Calculated properties

Task: estimate the r²SCAN+U result for Cs16Li16Co7BO32 (space group P1).
Answer: bulk modulus 40 GPa

Task: estimate the r2SCAN result for langasite-type BNGS.
Answer: theoretical band gap 4.09 eV

Q: What does PBEsol give for Fe12Co9Ge2C6 (space group Fm-3m)?
A: The shear modulus is 136 GPa and the Young's modulus is 351 GPa.

Q: What does the RPA on two polymorphs (on r²SCAN's orbitals) give for platinum silicide (PtSi) (space group #140)?
A: The energy above the other structure by the RPA is 159 meV per atom.